Crystal & Case & Theory & Remark & log10 of the per-collision reaction probability at 100 °C in the high-pressure limit & log10 of the per-collision reaction probability at 200 °C in the high-pressure limit & log10 of the per-collision reaction probability at 300 °C in the high-pressure limit & log10 of the per-collision reaction probability at 400 °C in the high-pressure limit \\
\hline
gas-phase reaction HfCp2Cl2 + cyclo[CH2SiH2CH2SiH2] → Hf(CH2SiH2CH2SiH2(cyclo[CHCHCHCHCH]))CpCl2 & second reactant: a molecular model of a carbosilane ring of two Si; surface modeled: a low-k organosilicate & transition-state theory with Eckart tunneling on ωB97M-V//ωB97X-D3(BJ) & not checked against measurements; another of the model's groups binds in the highest saddle, which may lie too low & -36.0 & -29.8 & -25.8 & -22.9 \\
the gas-phase ligand exchange TaHBr4 + SiH4 → TaH2Br3 + SiH3Br & - & transition-state theory with Eckart tunneling on ωB97M-V//ωB97X-D3(BJ) & not checked against measurements & -16.0 & -13.6 & -12.0 & -10.8 \\
bimolecular gas-phase exchange WH(CH3)5 + SiH4 → WH2(CH3)4 + SiH3CH3 & - & transition-state theory with Eckart tunneling on ωB97M-V//ωB97X-D3(BJ) & not checked against measurements & -10.5 & -9.5 & -8.8 & -8.3 \\
the gas-phase ligand exchange Pt(CH3)2(cod) + SiH2I2 → Pt(CH3)(cod)I + SiH2ICH3 & cod: 1,5-cyclooctadiene & transition-state theory with Eckart tunneling on ωB97M-V//ωB97X-D3(BJ) & not checked against measurements; part of the path wasn't followed, so the barrier may be higher & -19.2 & -16.6 & -14.9 & -13.7 \\